According to r2SCAN, TiSiO4 (Cmmm, #65) has a hole mass (harmonic mean over directions) of 1.730 m_e.
At the PBE level, vanadium tantalum carbide (VTaC2) (P4/mmm, #123) shows a density of states within about 0.2 eV of the Fermi level of 0.516 states/eV per atom and a mean Fermi velocity of 5.096 10⁵ m/s.
At the rev-vdW-DF2 level, Ge2As2O5 (P-3m1) (on the lattice of Ge2Sb2O5) shows a mean distance to the nearest neighbour of 2.257 Å and a mean distance from the As site to its 3 nearest neighbours of 2.122 Å.
At the PET-MAD-S 1.6 (machine-learned potential) level, Rb4PtPdC4 (P-3m1) (+3% biaxial strain in the (0001) plane) shows a lowest optical phonon at the zone centre (negative if imaginary) of 34.14 cm⁻¹.
According to PBEsol, In5AlP4As2 (Cm) has a lattice constant a of 7.189 Å, a lattice constant b of 12.47 Å, a lattice constant c of 7.191 Å, a density of 4.780 g/cm³, a mean distance to the nearest neighbour of 2.484 Å and a β of the conventional cell of 109.5 °.
At the SevenNet-0 (machine-learned potential) level, AuBiTe2O8 (P2, #3) (under 8 GPa) shows a volume of 13.3 Å³ per atom.
According to HSE06@PBE, GeSnO4 (Cmmm, #65) (+3% [010] uniaxial strain) has a theoretical band gap of 2.60 eV.
At the LDA level, Cu2SiP2Cl2 (Fmm2, #42) (remark: doubtful: it includes the strain energy of another functional's geometry) shows an energy of formation of -0.26 eV per atom.
According to PBE, a sheet of zirconium telluride (ZrTe2) has a mean distance to the nearest neighbour of 2.917 Å, a height between the outermost atoms of 3.606 Å, a lattice constant a of 3.972 Å and a mean distance from the Zr site to its 6 nearest neighbours of 2.917 Å.
At the PBEsol level, indium aluminum nitride (InAl2N3) (Immm, #71) shows a volume of 9.8 Å³ per atom.
At the RPBE level, SnC2O6 (C222) (remark: without LO-TO splitting) shows a top optical phonon of 1102 cm⁻¹.
At the r²SCAN+rVV10 level, Pb2ScTaO6 (Pmm2) shows a mean electron mass of 0.33 electron masses.
At the revPBE level, lithium tantalum niobium oxide (Li2TaNbO6) (C2, #5) (remark: doubtful) shows a mean electron mass of 4.69 electron masses.
According to PBEsol, Ga5P3As2 (R3m, #160) has a mean electron mass of 0.09 electron masses.
At the PBEsol level, iron nickel oxide (Fe3Ni3O8) (Imm2, #44) (uniaxially strained by +1.6% along [001], zero transverse strain) (remark: doubtful) shows a mean distance to the nearest neighbour of 1.899 Å, a shortest distance from O to its first shell of neighbours of 1.868 Å and a longest distance from O to its first shell of neighbours of 2.018 Å.
According to PBE, zirconium platinum silicide (Zr4PtSi3) (Pm, #6) has a mean distance from the Zr site to its 7 nearest neighbours of 2.835 Å.